Relaxed structures from a DFT study of atomic Si adsorbed on Pt(111)

They can include metastable forms and reference structures, such as a clean host or a free molecule. Learned potentials proposed many of the starting structures, and made any amorphous part.

A slab (Pt76Si), relaxed in rev-vdW-DF2 with the first 38 atoms held:
77
Lattice="12.1874 0 0 -6.0937 10.5546 0 0 0 22.5" pbc="T T F"
Pt 0 0 6
Pt 4.811 0.555 6
Pt 9.622 1.111 6
Pt 2.245 1.667 6
Pt 7.056 2.222 6
Pt -0.321 2.777 6
Pt 4.49 3.333 6
Pt 9.301 3.889 6
Pt 1.924 4.444 6
Pt 6.735 5 6
Pt -0.641 5.555 6
Pt 4.169 6.111 6
Pt -3.207 6.666 6
Pt 1.604 7.222 6
Pt 6.414 7.777 6
Pt -0.962 8.333 6
Pt 3.849 8.888 6
Pt -3.528 9.444 6
Pt 1.283 9.999 6
Pt 3.207 0.37 8.283
Pt 8.018 0.926 8.283
Pt 0.641 1.481 8.283
Pt 5.452 2.037 8.283
Pt 10.263 2.592 8.283
Pt 2.886 3.148 8.283
Pt 7.697 3.703 8.283
Pt 0.321 4.259 8.283
Pt 5.132 4.814 8.283
Pt -2.245 5.37 8.283
Pt 2.566 5.925 8.283
Pt 7.377 6.481 8.283
Pt 0 7.036 8.283
Pt 4.811 7.592 8.283
Pt -2.566 8.147 8.283
Pt 2.245 8.703 8.283
Pt -5.132 9.258 8.283
Pt -0.321 9.814 8.283
Pt 4.49 10.369 8.283
Pt 1.604 0.182 10.537
Pt 6.419 0.736 10.536
Pt 11.225 1.292 10.544
Pt 3.853 1.852 10.538
Pt 8.662 2.404 10.538
Pt 1.287 2.962 10.536
Pt 6.094 3.519 10.543
Pt -1.277 4.074 10.539
Pt 8.338 5.184 10.538
Pt -1.597 6.849 10.542
Pt -4.167 7.96 10.535
Pt -1.917 9.624 10.536
Pt 3.532 4.637 10.557
Pt 0.974 5.744 10.558
Pt 5.767 6.297 10.558
Pt 3.211 7.405 10.575
Pt 0.653 8.509 10.558
Pt 5.447 9.068 10.557
Pt 2.891 10.174 10.557
Pt 0.027 0.023 12.841
Pt 4.814 0.554 12.834
Pt 9.623 1.146 12.844
Pt 2.261 1.667 12.832
Pt 7.064 2.231 12.835
Pt -0.315 2.785 12.833
Pt 4.505 3.311 12.843
Pt 9.308 3.897 12.831
Pt 1.922 4.419 12.833
Pt 6.767 4.994 12.845
Pt -0.654 5.548 12.843
Pt -3.197 6.67 12.835
Pt 6.455 7.786 12.831
Pt -0.979 8.347 12.844
Pt -3.52 9.456 12.832
Pt 1.269 10.031 12.834
Pt 4.226 6.05 12.919
Pt 1.534 7.217 12.92
Pt 3.888 8.974 12.917
Si 3.221 7.415 14.516

A slab (Pt76Si), relaxed in rev-vdW-DF2 with the first 38 atoms held:
77
Lattice="12.1874 0 0 -6.0937 10.5546 0 0 0 22.5" pbc="T T F"
Pt 0 0 6
Pt 4.811 0.555 6
Pt 9.622 1.111 6
Pt 2.245 1.667 6
Pt 7.056 2.222 6
Pt -0.321 2.777 6
Pt 4.49 3.333 6
Pt 9.301 3.889 6
Pt 1.924 4.444 6
Pt 6.735 5 6
Pt -0.641 5.555 6
Pt 4.169 6.111 6
Pt -3.207 6.666 6
Pt 1.604 7.222 6
Pt 6.414 7.777 6
Pt -0.962 8.333 6
Pt 3.849 8.888 6
Pt -3.528 9.444 6
Pt 1.283 9.999 6
Pt 3.207 0.37 8.283
Pt 8.018 0.926 8.283
Pt 0.641 1.481 8.283
Pt 5.452 2.037 8.283
Pt 10.263 2.592 8.283
Pt 2.886 3.148 8.283
Pt 7.697 3.703 8.283
Pt 0.321 4.259 8.283
Pt 5.132 4.814 8.283
Pt -2.245 5.37 8.283
Pt 2.566 5.925 8.283
Pt 7.377 6.481 8.283
Pt 0 7.036 8.283
Pt 4.811 7.592 8.283
Pt -2.566 8.147 8.283
Pt 2.245 8.703 8.283
Pt -5.132 9.258 8.283
Pt -0.321 9.814 8.283
Pt 4.49 10.369 8.283
Pt 1.601 0.18 10.535
Pt 6.425 0.724 10.55
Pt 11.224 1.292 10.541
Pt 3.855 1.843 10.536
Pt 8.661 2.399 10.541
Pt 1.287 2.965 10.537
Pt 6.098 3.508 10.539
Pt -1.277 4.076 10.54
Pt 3.531 4.628 10.541
Pt 8.34 5.181 10.537
Pt 0.974 5.751 10.55
Pt 5.77 6.295 10.54
Pt -1.596 6.85 10.541
Pt -4.173 7.959 10.538
Pt -1.919 9.622 10.54
Pt 3.204 7.412 10.58
Pt 0.655 8.515 10.58
Pt 5.44 9.069 10.551
Pt 2.885 10.172 10.579
Pt 0.015 0.006 12.835
Pt 4.809 0.563 12.837
Pt 9.644 1.155 12.837
Pt 2.252 1.668 12.826
Pt 7.059 2.233 12.839
Pt -0.307 2.784 12.831
Pt 4.498 3.326 12.833
Pt 9.305 3.902 12.831
Pt 1.934 4.438 12.835
Pt 6.749 5.003 12.831
Pt -0.635 5.555 12.836
Pt 4.204 6.077 12.838
Pt -3.205 6.664 12.829
Pt 6.428 7.778 12.838
Pt -0.998 8.332 12.838
Pt -3.528 9.453 12.831
Pt 3.909 8.899 12.948
Pt 1.255 10.049 12.949
Pt 1.591 7.173 12.952
Si 2.252 8.711 14.579
